First-principles data

* In3SeF7, two-dimensional (2D) nanosheet: TASK (remark: doubtful) EA 3.22 eV
* Tl2HgBr4 (space group C2/m), (100) surface, 11.8 Å film: HSEsol EA 3.67 eV
* CdAl4As4Se (space group R3m, No. 160): r²SCAN-L (remark: doubtful) electron band mass 0.13 mₑ
* Y-Fe-Zn compound Y4FeZn3 (space group P4/mmm, No. 123), Mg at the Zn position (14-fold site), 1-in-12 replacement: GGA-PBEsol energy of substitution 0.61 eV